Compound	System	Theory	Nearest-neighbor C-W distance (shortest) [Å]	net atomic charge of the C solute from Bader analysis [e]	Volume of the C solute's Voronoi cell [Å^3]
interstitial C at the asymmetric 35.4° grain boundary (1 -4 1)/(-11 -4 5) (Σ27) in bcc W	site ranked 2 of 77 from the most stable by a learned potential, 0.78 solute atoms per nm²	r2SCAN	2.06	-1.72	10.1